First-principles data

We ran r2SCAN+U on Ba₃Fe₂Ge₄O₁₄ in C2, #5 and found that its net magnetization is 0.0 μ_B/atom. When C₁₁H₉F₃N₄O₂ in P1̄, #2 is calculated with r2SCAN+rVV10 shifted to the HSE06 gap, the computed blueshift of the absorption onset from the bandgap is 0.08 eV, the E_onset (direct absorption, α = 10/μm) is 2.53 eV, the α_dir(589 nm) is 0.00 per μm and the ideal solar cell efficiency for a 0.5 μm thick absorber with direct absorption only is 8.1 %. We ran r2SCAN+rVV10 on AgNbBr₆ in R3̄, #148 and found that its mean Bader charge on silver atoms is 0.59 e, its mean Bader charge on niobium atoms is 2.13 e and its mean Bader charge on bromine atoms is -0.45 e. When CsSr₂OsO₅ in Immm, #71 is calculated with r2SCAN, the Bader volume averaged over Cs sites is 29.6 Å³, the Bader volume averaged over Sr sites is 16.6 Å³, the Bader volume averaged over Os sites is 10.8 Å³ and the Bader volume averaged over O sites is 13.9 Å³. We ran r2SCAN on Ta₂MoB₆ in P6/mmm, #191 and found that its bare conduction-electron plasma energy E_p is 6.02 eV, its lowest of the three principal unscreened plasma energies is 5.82 eV, its plasmonic FOM (−Re ε/Im ε) at 633 nm is 0.71, its solar absorptance α_s (opaque) is 24 %, its luminous transmittance T_lum for a 10 nm thin film is 20 % and its width of the hyperbolic frequency range is 0.00 eV. We ran r2SCAN on Na₂Te₂O₅ in C2/c, #15 and found that its bulk modulus K is 34 GPa. When TaNi₁₂Sn₃ in P4/mmm, #123 is calculated with r2SCAN, the reflectance at a wavelength of 450 nm is 52 %, the reflectance at a wavelength of 550 nm is 58 %, the reflectance at a wavelength of 633 nm is 65 % and the reflectance at a wavelength of 650 nm is 66 %. We ran r2SCAN on ordered Mg₀.₅Zn₀.₅Al in Pnma, #62 and found that its mean Bader charge on magnesium atoms is 1.55 e, its mean Bader charge on zinc atoms is -2.20 e and its mean Bader charge on aluminum atoms is 0.33 e.